Simulation summary

monoclinic HfO2 in P21/c, Si on Hf's site next to W on Hf's site, charge +2, C1 symmetry, local vibrational mode: the 2nd highest of 2, mainly a stretch of O-Si; HSE06 at r2SCAN's lattice (remark: its lab check passed, but had no case like this); mode frequency (harmonic) 877 cm^-1
methylated amorphous SiO$_{2}$ with 2.8 Si-CH$_{3}$/nm² and 1.4 OH/nm² (model of SiOCH), RuO4 adsorbed on a full inhibitor layer of 1,3-dimethylimidazol-2-ylidene (bound by IMe + H* → C5H9N2*; 0.7 per nm²), A = 1.45 nm² per cell; optB88-vdW//r2SCAN+rVV10 (remark: not checked against measurements; one patch of a glass that a learned potential made; the slab may have a lower form); adsorption energy for molecular (undissociated) adsorption, negative if favourable -0.53 eV
a-InGaZnO$_{4}$ cooled at a rate of 3 × 10¹² K/s, O atom (neighbours Ga at 1.87 Å (which has 5 O), Ga at 1.89 Å (4 O), Zn at 2.00 Å (4 O), In at 2.24 Å (6 O)), quenched sample no. 8, free of defects; LAK ΔSCF on r2SCAN geometries (remark: not checked against measurements; a learned potential made the glass); oxygen 1s core-level binding energy minus its mean value in the film without defects 0.81 eV